crystal; space group; method; remark; result; expt.
monoclinic Al₂CoNi₃; Cm; GGA-PBEsol; -; "a-axis lattice constant 10.54 Å; b 2.623 Å; lattice parameter c 5.002 Å; crystallographic density Dx 7.075 g/cm^3; mean nearest-neighbor separation 2.435 Å; β (conventional cell) 101.4 °"; -
tetragonal zircon BiVO4; I41/amd; HSE; -; "a-axis lattice constant 7.311 Å; lattice parameter c 6.419 Å; crystallographic density Dx 6.270 g/cm^3; mean nearest-neighbor separation 1.820 Å; average distance from V to its 4 nearest neighbors 1.705 Å"; a = 7.303 Å (dreyerite, zircon type, single crystal, X-ray diffraction), density = 6.25 g/cm³ (dreyerite, X-ray)
tetragonal AgSeTl; P4/nmm; HSE; -; "a-axis lattice constant 4.378 Å; lattice parameter c 8.290 Å; crystallographic density Dx 8.178 g/cm^3; mean nearest-neighbor separation 2.946 Å; average distance from Se to its 4 nearest neighbors 2.783 Å"; AgSeTl (TiNiSi type, Pnma): density = 8.93 g/cm³ (X-ray diffraction)
tetragonal SiTi₂; P4/nmm; r²SCAN; -; "a-axis lattice constant 3.649 Å; lattice parameter c 7.058 Å; crystallographic density Dx 4.376 g/cm^3; mean nearest-neighbor separation 2.596 Å; average distance from Ti to its 5 nearest neighbors 2.618 Å"; -
cubic HfMn₄Zn; F4̄3m; GGA-PBEsol; -; "a-axis lattice constant 6.701 Å; crystallographic density Dx 10.23 g/cm^3; mean nearest-neighbor separation 2.489 Å; average distance from Mn to its 6 nearest neighbors 2.369 Å"; -
ZrRu2Si2; I4/mmm; r²SCAN; -; "a-axis lattice constant 4.078 Å; lattice parameter c 9.330 Å; crystallographic density Dx 7.481 g/cm^3; mean nearest-neighbor separation 2.492 Å; average distance from Si to its 5 nearest neighbors 2.346 Å"; -
tetragonal Au₂BaGa₂; P4/nmm; r²SCAN; -; "a-axis lattice constant 4.662 Å; lattice parameter c 10.49 Å; crystallographic density Dx 9.768 g/cm^3; mean nearest-neighbor separation 2.828 Å; average distance from Ga to its 4 nearest neighbors 2.664 Å"; -
trigonal Al₃Cu₂; P3̄m1; r²SCAN; -; "a-axis lattice constant 4.100 Å; lattice parameter c 4.992 Å; crystallographic density Dx 4.753 g/cm^3; mean nearest-neighbor separation 2.457 Å; average distance from Cu to its 11 nearest neighbors 2.609 Å"; a = 4.106, c = 5.094 Å (τ3)
tetragonal Fe₂PtTa; P4/mmm; GGA-PBEsol; -; "a-axis lattice constant 3.807 Å; lattice parameter c 3.656 Å; crystallographic density Dx 15.28 g/cm^3; mean nearest-neighbor separation 2.639 Å; average distance from Ta to its 12 nearest neighbors 2.657 Å"; -
triclinic HKO₃S; P1̄; HSE; -; "a-axis lattice constant 4.910 Å; b 5.748 Å; lattice parameter c 6.596 Å; crystallographic density Dx 2.338 g/cm^3; mean nearest-neighbor separation 1.533 Å; average distance from K to its 8 nearest neighbors 2.950 Å"; -
tetragonal Al₂CoTi₂; I4mm; r²SCAN; -; "a-axis lattice constant 2.800 Å; lattice parameter c 18.43 Å; crystallographic density Dx 4.794 g/cm^3; mean nearest-neighbor separation 2.610 Å; average distance from Co to its 12 nearest neighbors 2.598 Å"; -
Sn4S2Se5Te; P3m1; r²SCAN+D3(BJ); -; "a-axis lattice constant 3.812 Å; lattice parameter c 24.95 Å; crystallographic density Dx 5.613 g/cm^3; mean nearest-neighbor separation 2.694 Å; average distance from Sn to its 6 nearest neighbors 2.710 Å"; -
hexagonal Ti₅V; P6̄2m; r²SCAN; doubtful: a missing or small moment may come from starting with too little spin, or none; "a-axis lattice constant 5.017 Å; lattice parameter c 4.591 Å; crystallographic density Dx 4.818 g/cm^3; mean nearest-neighbor separation 2.805 Å; average distance from V to its 12 nearest neighbors 2.847 Å"; -
monoclinic RhSSn; P2₁/c; r²SCAN; -; "a-axis lattice constant 6.236 Å; b 6.209 Å; lattice parameter c 6.264 Å; crystallographic density Dx 7.485 g/cm^3; mean nearest-neighbor separation 2.432 Å; β (conventional cell) 111.9 °"; -
tetragonal CaORh; P4₂/mmc; r²SCAN; -; "a-axis lattice constant 3.873 Å; lattice parameter c 6.220 Å; crystallographic density Dx 5.660 g/cm^3; mean nearest-neighbor separation 2.119 Å; average distance from Ca to its 4 nearest neighbors 2.483 Å"; -